Computed values

rutile TiO2 [P42/mnm], +2.4% biaxial strain in the (001) plane, other dimensions held | DFT (PBEsol) (remark: without LO-TO splitting) | maximum zone-center phonon frequency (no LO-TO splitting) 738 cm-1; vs expt.: unstrained TiO2 (rutile, P42/mnm): highest zone-centre phonon = 826 cm⁻¹ (B2g, highest Raman-active mode)
Ca2ZrSnO6 [P4/mmm] | PET-MAD-S 1.6+D3(BJ) (machine-learned potential) | average volume per atom 13.3 Å³ per atom
GaTe, sheet, +1.5% biaxial strain in its plane | HSE06@PBE | valence band maximum below the vacuum level 5.60 eV
TiBr2 (titanium(II) bromide), two-dimensional structure, +2.4% uniaxial strain along a shortest lattice vector, other dimensions held | r2SCAN+rVV10 | valence band maximum below the vacuum level 4.56 eV